DFT results

Crystal & Symmetry & Functional & Density of states within about 0.4 eV of the Fermi level [states/eV per atom] \\
\hline
TiTaW2Co12 & Amm2 & PBEsol & 0.962 \\